{"compound": "Na3Sr3La3OF17", "space_group": "P1", "method": "HSE", "lattice constant a [Å]": 7.290, "lattice constant b [Å]": 7.347, "lattice constant c [Å]": 7.359}